intermetallic Sc₅Au₄In (101) surface (space group P4/mmm, no. 123), 13.2 Å film by HISS → computed band gap Eg 0.00 eV
intermetallic Y₃Ru₃Ga₈ (space group C2/m, no. 12), Sc substituting for Y (16-fold site), 1 in 6 by hybrid DFT (HSE06) → N(E) within ~0.4 eV of EF 0.384 states/eV per atom
Ti3TaC2N2 (space group R-3m), (11-20) surface, 4.6 Å film by r²SCAN+SOC → N(E) within ~0.2 eV of EF 0.408 states/eV per atom
intermetallic Ti₂AgCu₃ (112̄0) surface (space group P3m1, no. 156), 8.1 Å film by DFT (r2SCAN) → E_surf 1.27 J/m2
hafnium titanium niobium carbide (Hf₂Ti₃Nb₃C₄) (space group P3m1, no. 156), P substituting for C (site 3 of 4), 1 in 16 by SevenNet-l3i5 (machine-learned potential) → energy of substitution 0.45 eV
scandium indium gallium nitride (Sc₃InGaN₅) (space group Imm2, no. 44), Al substituting for In, 1 in 5 by DFT-PBEsol → computed largest gap near EF 0.945 eV, computed occupied-unoccupied gap 0.945 eV
intermetallic Mg₃WRh₄ (100) surface (space group I4/mmm, no. 139), 10.9 Å film by WC → N(E) within ~0.2 eV of EF 0.481 states/eV per atom
K₂TeBr₄ (space group I4/mmm, no. 139) by TM (remark: doubtful) → hole effective mass (harmonic mean over directions) 3.424 mₑ
Ti2NbAl3 (space group P-3m1) by DFT (r2SCAN) (remark: doubtful: it includes the strain energy of another functional's geometry) → ΔEf -0.31 eV atom⁻¹
MoNiAs (space group P-62m), (10-10) surface, 15.5 Å film by hybrid DFT (HSE06) → N(E) within ~0.2 eV of EF 0.456 states/eV per atom
intermetallic ZrCu₃ (space group C2/m, no. 12), neutral Cu vacancy defect (site 2 of 3), 36-atom cell by DFT (r2SCAN) → mean outward relaxation of the nearest neighbours around the defect -0.087 Å, largest host-atom relaxation distance 0.213 Å
intermetallic RuAgCu₂ (112̄0) surface (space group P3m1, no. 156), 8.0 Å film by BEEF-vdW (remark: doubtful) → highest spin magnetic moment among all atomic sites 0.602 μB
titanium telluride (Ti₂Te) (space group I4/mmm, no. 139), Hf substituting for Ti, 1 in 18 by PET-OMat-S (machine-learned potential) → energy of substitution 0.32 eV
orthorhombic KCNS (010) surface, 6.6 Å film by vdW-DF-C09 → computed band gap Eg 4.37 eV
intermetallic Ca₂YZn₃ (space group P4/mmm, no. 123) by DFT-PBEsol → ΔEf -0.26 eV atom⁻¹
Ta2NbWC4 (space group R3m), (11-20) surface, 4.7 Å film by hybrid DFT (HSE06) → E_vac − EF 4.24 eV
Fe6CoPt2Ni (space group P4mm), (110) surface, 5.8 Å film by HSEsol → net spin moment 2.24 μB/atom
K2MnHgCl6 (space group P-1), (110) surface, 7.2 Å film by r²SCAN+rVV10 (remark: not the ground state) → electron affinity χ 3.71 eV
Y2GaTe (space group C2/c), Si substituting for Ga, 1 in 10 by SOGGA → N(E) within ~0.4 eV of EF 0.592 states/eV per atom
calcium palladium tin germanide (Ca₂Pd₄SnGe₃) (space group C222, no. 21), Zn substituting for Ge (4-fold site), 1 in 9 by hybrid DFT (HSE06) (remark: doubtful: it includes the strain energy of another functional's geometry) → energy of substitution -0.18 eV
InAlS2 (space group Pnma), Pb substituting for In, 6.25% Pb by r²SCAN+rVV10 → lattice constant a 7.861 Å, cell parameter along the b axis 3.683 Å, length of lattice vector c 13.04 Å, average of the 2 shortest interatomic distances from the doping site 2.820 Å, per-atom volume change ΔV/V0 -0.652 %
beryllium mercury sulfide (BeHg₃S₄) (space group I4̄2m, no. 121), Bi substituting for Hg (site 1 of 2), 1 in 24 by hybrid DFT (HSE06) → computed occupied-unoccupied gap 0.000 eV
intermetallic FeCo₂ (space group R3m, no. 160), neutral Fe vacancy defect (6-fold site), 24-atom cell, Fe-rich by DFT-PBEsol → defect formation enthalpy ΔHf 0.27 eV
Zn₂GaNO₂ (100) surface (space group Cmc2₁, no. 36), 9.6 Å film by HISS → electron affinity χ 3.05 eV
intermetallic La₂NiGa₆ (111) surface (space group Fm3̄m, no. 225), 20.4 Å film by hybrid DFT (HSE06) (remark: doubtful: it includes the strain energy of another functional's geometry) → E_surf 1.19 J/m2
TiPt2Cu (space group I4/mmm), (100) surface, 3.9 Å film by DFT (LDA) → N(E) within ~0.2 eV of EF 0.944 states/eV per atom
Mg3La4Co2 (space group P2/m) by DFT-PBEsol (remark: without LO-TO splitting) → highest Γ-point phonon frequency 239 cm⁻¹
intermetallic AuCu₇ (space group Fm3̄m, no. 225), neutral Au-on-Cu antisite defect (next to 12 Cu), 32-atom cell by DFT-PBEsol (remark: doubtful) → N(E) within ~0.4 eV of EF 0.310 states/eV per atom
intermetallic La₃Rh₂PtSn₃ (101̄0) surface (space group P6̄2m, no. 189), 12.9 Å film by hybrid DFT (HSE06) → E_vac − EF 2.63 eV
palladium zinc fluoride (PdZnF₆) (space group R3̄, no. 148), (112̄0) surface plane, 5.0 Å film by hybrid DFT (HSE06) → computed direct band gap 3.700 eV
beta-NaFeO2-type magnesium tin nitride (100) surface, 14.8 Å film by MS1 (remark: doubtful: it includes the strain energy of another functional's geometry) → E_surf 1.71 J/m2
Ni₂Ge₃O₈ (110) surface (space group C2/m, no. 12), 14.6 Å film by CHGNet 0.3.0 (machine-learned potential) → E_surf 0.85 J/m2